First-principles data

monoclinic HfSe3 (P2_1/m), -0.75% uniaxial deformation along [010] by rVV10 (remark: doubtful: the smearing may have much effect on the result; without LO-TO splitting) -> highest-frequency Γ mode without LO–TO splitting 258 cm-1 [expt.: unstrained HfSe3 (P21/m): highest zone-centre phonon = 295 cm⁻¹ (298 K, Ag mode, Raman)]
orthorhombic Zn2SbTe (Amm2) by DFT-PBEsol -> average DOS within approximately ±0.2 eV of the Fermi level 0.328 states/eV per atom, average electron speed at the Fermi level 8.145 10⁵ m/s, Voigt–Reuss–Hill shear modulus 29.33 GPa, VRH Young's modulus 73.33 GPa, direction-averaged Drude plasma frequency 5.441 eV, direction-averaged ρλ 15.39 10⁻¹⁶ Ω m²
ScAl4N5 (I-4m2) by DFT (LDA) (remark: doubtful) -> direction-averaged hole mass mh (harmonic mean) 1.298 m_e
trigonal InNaSiF6 (P312) by PET-MAD-S 1.6 (machine-learned potential) -> Voigt–Reuss–Hill shear modulus 6.92 GPa, VRH Young's modulus 19.24 GPa, C11 45.09 GPa, C12 33.73 GPa, C13 19.17 GPa, C33 35.20 GPa
hexagonal CuNb (P6_3/mmc) by DFT-PBEsol -> lowest q = 0 optical phonon frequency ν_opt (minus sign if imaginary) 139.8 cm-1
Pd3Zn (Pm-3m), +1.5% biaxial strain in the (001) plane by r2SCAN-L -> average DOS within approximately ±0.2 eV of the Fermi level 1.057 states/eV per atom, average electron speed at the Fermi level 3.435 10⁵ m/s, energy relative to the unstrained structure 0.717 meV per atom, mean in-plane stress σ∥ (positive = tensile) 0.763 GPa
stannite-type ZnCu2SiTe4 by DFT-r2SCAN -> lowest q = 0 optical phonon frequency ν_opt (minus sign if imaginary) 57.12 cm-1, κl,avg (300 K) 9.030 W/mK, κL perpendicular to c at 300 K 9.561 W/mK, κL along the c axis at 300 K 7.967 W/mK, κl,avg (300 K, no isotope scattering) 9.297 W/mK
trigonal MoRe2TaP4 (P3m1) by mBEEF -> theoretical Eg 0.00 eV
BaSrZn2 (P4/mmm) by rMS-RPBEl -> mean atomic volume 33.3 Å³ per atom
tetragonal GaZn2Ti3 (P4/mmm) by DFT-PBEsol -> C33 164.6 GPa, C44 110.8 GPa, Poisson's ratio (Voigt–Reuss–Hill average) 0.321
cubic CdMnIn2F6 (Fm-3m), fixed In2MnZnF6 cell by DFT-HSE06 -> theoretical Eg 2.85 eV
monoclinic ordered Ga0.5Al0.5As0.75Sb0.25 (C2), biaxial ε∥ = -2%, (001) plane by HISS -> mean atomic volume 23.4 Å³ per atom